Computed values

Task: estimate the r2SCAN meta-GGA result for the (0001) surface of Na2Sn(BO3)2 (R-3).
Answer: ionization energy 4.48 eV

Task: estimate the r2SCAN meta-GGA result for the (110) surface of Cd4Al6O12Te (I-43m).
Answer: ionization energy 5.57 eV

Q: What does r2SCAN meta-GGA give for Ba2YAlTe5(010) (Cmc21, #36)?
A: The ionization energy is 5.05 eV.

Task: estimate the r²SCAN+rVV10 result for InAsSe3(010) (Cmc21, #36).
Answer: ionization energy 5.69 eV

Q: What does r²SCAN+rVV10 give for the (001) surface of CuGa2AsSe2 (I-4m2)?
A: The ionization energy is 4.90 eV.

Q: What does r2SCAN meta-GGA give for SrAg2GeSe4(010) (I222, #23)?
A: The ionization energy is 5.35 eV.

Q: What does r²SCAN+rVV10 give for the (11-20) surface of HgZn4Se5 (R3m)?
A: The ionization energy is 5.76 eV.

Q: What does r²SCAN+rVV10 give for α-perfluoromethane(10-1) (C2/c, #15)?
A: The ionization energy is 10.81 eV.

Q: What does r2SCAN meta-GGA give for CaBr4(111) (P-1, #2)?
A: The ionization energy is 7.20 eV.

Task: estimate the r²SCAN+D4 result for ScSbTe3(001) (Pnma, #62).
Answer: ionization energy 5.12 eV

Task: estimate the r²SCAN+U result for SrSCl(011) (Immm, #71).
Answer: ionization energy 5.48 eV

Task: estimate the r2SCAN meta-GGA result for CuPt-ordered InGaP2(11-20) (R3m, #160).
Answer: ionization energy 5.42 eV